First-principles data

[r2SCAN and r2SCAN+rVV10] PtGeSe3 (C2/m): ε_s = 10
[r2SCAN] hexagonal Y₃Rh₂AgIn₃ (P6̄2m, No. 189): superconducting pairing gap = 0.060 meV, London penetration length = 57 nm, coherence length in the superconducting state = 1200 nm, phonon-enhanced Sommerfeld coefficient = 17 mJ/(K² mol of formula units), total density of states at E_F (spin up + spin down) = 0.57 per eV per atom, plasma energy ħω_p = 4.2 eV
[PBEsol] orthorhombic EuAuGe (Imm2, No. 44): ρ_a(300 K) = 32 μΩ-cm, b-axis resistivity at 300 K = 42 μΩ-cm, c-axis resistivity at 300 K = 49 μΩ-cm
[HSE06 + SOC] monoclinic Cu₂MgSiSe₂S₂ (C2, No. 5), hole transport: thermoelectric power at 600 K and a carrier density of 1e+18 cm⁻³ = 705 uV/K, thermoelectric power at 600 K and a carrier density of 1e+19 cm⁻³ = 507 uV/K, thermoelectric power at 600 K and a carrier density of 1e+20 cm⁻³ = 317 uV/K, thermoelectric power at 600 K and a carrier density of 1e+21 cm⁻³ = 162 uV/K
[r2SCAN+rVV10 and r2SCAN] monoclinic Ta₂O₅ (C2/m, No. 12): wavenumber of the most intense infrared band = 595 cm⁻¹, intensity of the strongest infrared line = 3746 km/mol, IR intensity summed over all modes = 15174 km/mol, highest infrared-active longitudinal optical mode frequency = 1016 cm⁻¹
[r2SCAN] tetragonal BaNi₂P₄: relative change in cell parameter a (%) for a relative volume change of 1% = 0.31, axial strain ε_c (%) at a volume strain of 1% = 0.37
[r2SCAN+rVV10] orthorhombic Hg₂CdTe₂S (Cmc2₁, No. 36): Hg-projected ⟨ω_ph⟩ = 58 cm⁻¹, Cd-projected ⟨ω_ph⟩ = 94 cm⁻¹, Te-projected ⟨ω_ph⟩ = 109 cm⁻¹, S-projected ⟨ω_ph⟩ = 237 cm⁻¹
[r2SCAN+rVV10] orthorhombic Cs₃TaS₄ (Pnma, No. 62): √⟨u_a²⟩ of Cs at 298 K = 0.165 Å, RMS atomic displacement (Cs, b axis, 298 K) = 0.205 Å, √⟨u_c²⟩ of Cs at 298 K = 0.165 Å, √⟨u_a²⟩ of Ta at 298 K = 0.123 Å, RMS atomic displacement (Ta, b axis, 298 K) = 0.158 Å, √⟨u_c²⟩ of Ta at 298 K = 0.122 Å